Simulation summary

Compound & Space group & Theory & Mixing energy relative to Bi2Te2S and Bi2Se2S in the C2/m structure [meV atom⁻¹] \\
\hline
Bi2TeSeS & C2/m & HSE06+D3 & 2.432 \\